diamond cubic Si, substitutional Se impurity next to a substitutional S impurity (Se(Si)–S(Si)), N↑ − N↓ equivalent to 0 μB at q = +2 and 1 μB at q = +1 | HSE06 (remark: such barriers missed their lab check, and real ones can be far lower) | Marcus activation energy for electron capture by the defect in charge state +2: 1.35 eV